* AlN(0001) with a 3:4 ratio of adsorbed F to top-layer Al, surface Al atom (bonded to 3 N, and to Cl of the adsorbate; 1.7 Å below the adsorbate-free surface's top heavy atom; one of 2 alike) beside intact adsorbed ZrCl4, coverage 1.00 per nm²: r2SCAN+rVV10 (remark: the slab has an unscreened polarization field; a bond of the surface opens) shortest Al–N bond length 1.87 Å, maximum Al–N bond length 1.90 Å, interatomic distance of the Al-Cl bond (substrate to adsorbate) 2.29 Å
* a-GaZnO (Ga:Zn = 1:5), Zn atom (neighbours O at 1.94, 1.98 and 2.05 Å; H at 1.66 Å; nearest metal Zn at 2.84 Å; 1.66 Å from the defect) at an O vacancy holding two H (charge 0; as two H on metals; the missing O was bonded to 2 Ga and 1 Zn; nearest metals Ga at 1.8 Å, Zn at 2.0 Å, Ga at 2.8 Å, Zn at 3.2 Å and Zn at 3.3 Å): LAK on r2SCAN geometries (remark: such values missed their lab check; a learned potential made the glass; includes a lasting rearrangement of the glass) ⁶⁷Zn C_Q 15.3 MHz, quadrupolar asymmetry parameter η_Q 0.26
* an N dangling bond (backed by three Ga) with added OH near the interface of Si3N4 on the polar faces of GaN, 1.0 Å into the GaN from interface 2, the N face, (000-1), of GaN against Si3N4: DFT-HSE06 (remark: one site in one model; the site was built around H, so may be tight; a lower structure may be missing; a nearby site is lower; a lower state of another sort isn't counted; its depth differs with its charge; not checked against measurements) passivation energy relative to molecular O2 and H2, E_F at GaN mid-gap, negative when exothermic -1.41 eV, passivation reaction energy (negative if exothermic) from H2O, releasing 1/2 H2, Fermi level at mid-gap of GaN 1.21 eV
* bixbyite In2O3, Os_In center, charge +2, spin 3/2, on the In site with 6 O at a mean 2.18 Å, about S6 symmetry, nucleus: O with 4 In at 2.10 to 2.26 Å, 4.05 Å from the atom with the most spin, mean of 6 alike: DFT-HSE06 ¹⁷O isotropic hyperfine coupling constant -2.51 MHz, ¹⁷O dipolar hyperfine coupling T (A∥ = a_iso + 2T) -0.56 MHz, ¹⁷O NQCC -1.47 MHz, electric field gradient asymmetry parameter 0.29, site spin magnetisation (Voronoi-cell integration) 0.017 electrons, integrated s spin density inside the atomic PAW sphere 0.001 electrons
* amorphous HfO2/monolayer MoS2 stack, O atom (bonded to 1 H at 0.99 Å and 3 Hf at 2.27 to 2.29 Å; bonded to the added H; 5.0 Å into the amorphous HfO2 from the interface) at interstitial H (charge +1; 5.4 Å into the amorphous HfO2 from the interface) in a stack: HSE06 on HSE06+D3(BJ) geometries (remark: one small model of the interface) oxygen partial atomic charge (IAO scheme, ground state) -0.77 e
* amorphous InGaZnO4 with a low mass density of 5.24 g cm⁻³, O atom (bonded to 2 Ga and 1 Zn; to 1 In, 2 Ga and 1 Zn without the defect; 2.51 Å from the defect) at an O vacancy with one H 2.5 Å away (charge -1; as H on metal; the missing O was bonded to 1 In and 2 Zn; the metals nearest to the vacant site are Zn at 1.2 Å, In at 1.9 Å, Zn at 2.8 Å, Ga at 3.1 Å and Ga at 3.4 Å): DFT-r2SCAN (remark: such values missed their lab check; a learned potential made the glass; metals trap two of the electrons, and in HSE06 such forms are almost never as stable as charge +1) nuclear quadrupole coupling constant C_Q of ¹⁷O 3.98 MHz, quadrupolar asymmetry parameter η_Q 0.69
* WZ ZnO(0001) between (0001)-oriented cobalt plates with no voltage across them, 8 cation planes thick, hcp Co strained to fit the film, abrupt single-domain model: RPBE on r2SCAN+rVV10 geometries (remark: the same calculation in r2SCAN+rVV10 missed its lab check; an electrode reconstructed; carriers spilled into the film in r2SCAN+rVV10, so barriers and fields reflect a pinned band edge, not the interface; includes any change in the interface's bonding) ferroelectric modulation of the electron barrier height (polarisation away from minus towards the electrode) -0.82 eV
* α-Al2O3 in R-3c, C_Al–C_Al pair, charge +3, spin 1/2, about C1 symmetry, nucleus: C with 3 O at 1.27 to 1.31 Å, part of the defect, 4.17 Å from the atom with the most spin: DD-PBE0 on HSE06 geometries isotropic ¹³C hyperfine coupling constant -0.04 MHz, dipolar part of the ¹³C hyperfine interaction, (A∥ − A_iso)/2 0.23 MHz, site spin magnetisation (Voronoi-cell integration) 0.000 electrons